First-principles data

r²SCAN predicts that InPt5P [P4/mmm, #123] has a density of 16.88 g/cm³, an energy above competing phases of -26 meV/atom, a cohesive energy of 5.39 eV/atom and a states at Fermi level of 0.18 per eV per atom. r²SCAN gives Na3VO4 [R3c] a density of 2.91 g/cm³, an energy above competing phases of 31 meV/atom and a cohesive energy of 4.72 eV/atom. When Na3VO4 (cubic) is measured, the density is 2.722 g/cm³. r²SCAN predicts that PbTiS3 [Pnma] has a density of 5.28 g/cm³, an energy above competing phases of 14 meV/atom and a cohesive energy of 4.42 eV/atom. In experiments on PbTiS3 (tetragonal), the density is 5.74 g/cm³ (calculated from X-ray cell). r²SCAN predicts that BeLaBO4 [I-4, #82] has a density of 4.90 g/cm³, an energy above competing phases of 127 meV/atom and a cohesive energy of 6.72 eV/atom. r²SCAN predicts that Sb2BrClF4 [Pm, #6] has a density of 3.80 g/cm³, an energy above competing phases of 25 meV/atom and a cohesive energy of 3.32 eV/atom. vdW-DF-cx gives ScOI [Pmmn] a density of 4.58 g/cm³ and an energy above competing phases of 30 meV/atom. r²SCAN predicts that Pd7LaB2 [P-6m2, #187] has a density of 8.22 g/cm³, an energy above competing phases of 200 meV/atom, a cohesive energy of 4.81 eV/atom and a states at Fermi level of 0.36 per eV per atom. r²SCAN gives BiAl3Cd2Ba4K [P-6m2, #187] a density of 4.92 g/cm³, an energy above competing phases of 51 meV/atom, a cohesive energy of 2.65 eV/atom and a states at Fermi level of 0.18 per eV per atom.